Computed values

At the DFT-r2SCAN level, NbO4Rh (space group I41md) shows a K0 of 240 GPa.

At the r2SCAN+rVV10 level, Cs2F4Hg (space group I4/mmm) shows a volume per atom of 21.8 Å³/atom.

At the DFT-r2SCAN level, CeGaNi (space group Pnma) shows an E_f of -0.58 eV per atom.

According to r2SCAN+rVV10, Bi2Ca2Mg (space group Cmc21) has a volume per atom of 31.0 Å³/atom.

According to r2SCANh, AcTe (space group Fm-3m) has a volume per atom of 37.5 Å³/atom.

According to r2SCAN+U, BiFe7O32P8 (space group P1) has a computed lowest direct bandgap of 2.82 eV and a computed band gap in the presence of spin-orbit coupling of 2.79 eV.

At the r2SCAN+rVV10 level, SbTe5 (space group P2/m) shows a mass density of 6.64 g/cc, a signed distance to the hull of all other phases (positive above) of 67 meV/atom, an energy of cohesion of 2.54 eV per atom and a N(EF) of 0.46 per eV per atom.

According to the study of doping limits (r2SCAN+rVV10, against HSE06's band edges), BCu2InSe4 (space group I-4) has a depth of the n-type pinning level below the bottom of the conduction band of 1.108 eV and a p-type Fermi level limit above Ev of -0.29 eV.

According to rev-vdW-DF2, Bi2Se (space group P-3m1) has a volume per atom of 31.8 Å³/atom.

According to r2SCAN+rVV10, Br3Sc (space group P63/mmc) has a volume per atom of 34.8 Å³/atom.

According to r2SCAN+rVV10, CaLa2Te4 (space group P2/m) has a mass density of 5.20 g/cc, a signed distance to the hull of all other phases (positive above) of 88 meV/atom and an energy of cohesion of 4.74 eV per atom.

At the DFT-PBEsol level, Cr3Si4 (space group I4/mmm) shows a net magnetization of 0.00 μB/atom.

According to DFT-r2SCAN, YCu3S3 (space group R-3) (temperature: 300, doping: 20) has a complexity factor (n-type, 10²⁰ carriers/cm³, 300 K) of 3.6, an n-type power factor anisotropy at 300 K (best-axis peak over worst-axis value at the same doping) of 1.2, a p-type Nv*K* at 300 K and a carrier density of 10²⁰ cm⁻³ of 2.0 and a p-type PF_best/PF_worst at 300 K and the optimal doping for the best axis of 1.2.

At the DFT-r2SCAN level, Ni31Ga (space group I4/mmm) shows a volume per atom of 10.6 Å³/atom.

At the DFT-r2SCAN level, AgO3Ta (01-18) (space group R-3c) shows a surface energy of 1.00 J/m^2.

At the DFT-r2SCAN level, Sb3SeZr5 (0001) (space group P63/mcm) shows a surface energy of 1.06 J/m^2.